When substitutional calcium on the yttrium site neighboring substitutional zirconium on the yttrium site (Ca_Y–Zr_Y) in cubic yttrium sesquioxide (Ia3̄) (charge -1, spin 1/2, on the Y site with 6 O at a mean 2.28 Å and the Y site with 6 O at a mean 2.28 Å, about C1 symmetry, nucleus: Ca with 6 O at 2.35 to 2.44 Å, part of the defect, 3.57 Å from the atom with the most spin) is calculated with DFT-HSE06 (remark: the isotropic part lacks core polarization), the isotropic ⁴³Ca hyperfine coupling a is -0.43 MHz and the axial ⁴³Ca hyperfine coupling b (A∥ = a + 2b) is -0.04 MHz. We ran DD-PBE0 on HSE06 geometries on substitutional calcium on the hafnium site neighboring substitutional nitrogen on the oxygen site (Ca_Hf–N_O) in monoclinic hafnium(IV) oxide (charge -2, spin 1/2, on the O site with 4 Hf at a mean 2.20 Å, about C1 symmetry, nucleus: Ca with 6 O at 2.18 to 2.36 Å and 1 N at 2.48 Å, part of the defect, 2.48 Å from the atom with the most spin) (remark: the isotropic part lacks core polarization) and found that its isotropic ⁴³Ca hyperfine coupling a is -7.26 MHz and its axial ⁴³Ca hyperfine coupling b (A∥ = a + 2b) is -2.65 MHz. When substitutional calcium on the zirconium site neighboring substitutional silicon on the zirconium site (Ca_Zr–Si_Zr) in baddeleyite (zirconium(IV) oxide) (charge -1, spin 1/2, about C1 symmetry, nucleus: Ca with 7 O at 2.19 to 2.61 Å, part of the defect, 4.69 Å from the atom with the most spin) is calculated with PBEsol on HSE06 geometries (remark: this charge is never the stable one; the isotropic part lacks core polarization), the isotropic ⁴³Ca hyperfine coupling a is -0.92 MHz and the axial ⁴³Ca hyperfine coupling b (A∥ = a + 2b) is -0.64 MHz.